Calculated properties

Compound & Space group & Case & Theory & Remark & Result & measured \\
\hline
HgGaAlS3Se & P1 & Tl substituting for Hg, 1 in 5 & LDA & doubtful & total spin moment m_s of the cell 0.303 μ_B; largest local spin magnetic moment μ_spin 0.046 μ_B & - \\
ScCo2In & P4/mmm & - & PBEsol & - & N(E) within ~0.4 eV of E_F 0.505 states/eV per atom & - \\
orthorhombic PtAu3 & Pmm2 & Ni(Au) (site 1 of 3), 1-in-24 replacement & optPBE-vdW & - & energy of substitution 0.26 eV & - \\
tetragonal ZrNi2Si2 & I4/mmm & W(Zr), 1-in-5 replacement & HSE06 & - & N(E) within ~0.4 eV of E_F 0.358 states/eV per atom & - \\
HfPtSi & P21/m & - & PET-OMat-S (machine-learned potential) & without LO-TO splitting & highest Γ-point phonon frequency 386 cm⁻¹ & - \\
tetragonal Fe2AlB2 (100) & P4/mbm & film 8.3 angstroms in thickness & HSE06 & - & N(E) within ~0.2 eV of E_F 0.232 states/eV per atom; spin polarisation of the electronic states near the Fermi level -1.77 %; largest local spin magnetic moment μ_spin 2.215 μ_B & - \\
tetragonal PdNi2Al3 (101) & P4/mmm & film 5.5 angstroms in thickness & r2SCAN & - & surface energy σ 2.08 J m⁻² & - \\
rhombohedral Nb2Fe3Co & R-3m & - & PBEsol+DMFT & - & largest lasting magnetic moment of any d shell in the paramagnetic regime 0.898 μ_B; largest instantaneous d-shell moment m_inst 2.034 μ_B & - \\
hexagonal La3AuGa3Ge2 & P-62m & - & r2SCAN & - & V/N 23.3 A^3/atom & - \\
Cu2HgGeS2Te2 & Fmm2 & Mg substituting for Cu, 1 in 8 & HSE06 & - & N(E) within ~0.4 eV of E_F 0.120 states/eV per atom & - \\
AgSbS2 & Pnma & Pb substituting for Sb, 1 in 8 & HSE06 & - & computed largest energy gap near the Fermi level 1.687 eV; computed energy gap between occupied and unoccupied states 0.000 eV & undoped AgSbS2 (phase not stated): band gap = 1.72 eV \\
orthorhombic CaLa2Ni2 (100) & Cmmm & film 6.2 angstroms in thickness & r2SCAN & - & computed band gap E_g 0.00 eV & - \\
Cs2KI3 & - & (11-20)-oriented film, ~10 Å thick ({110} of the parent cubic lattice) & r2SCAN & - & electron affinity 1.27 eV & - \\
monoclinic In3P2Sb & Cm & Pb(In) (site 6 of 6), 1-in-18 replacement & SevenNet-0 (machine-learned potential) & - & energy of substitution 0.71 eV & - \\
rhombohedral LaCrO3 & R-3c & - & PBEsol & not the ground state & largest local spin magnetic moment μ_spin 2.682 μ_B & LaCrO3 (perovskite, Pnma): ordered moment = 2.8 μB (for Cr) \\
stannite-type Cu2ZnGeTe4 & - & Ga(Cu), 1-in-8 replacement & HSE06 & - & computed energy gap between occupied and unoccupied states 0.000 eV & - \\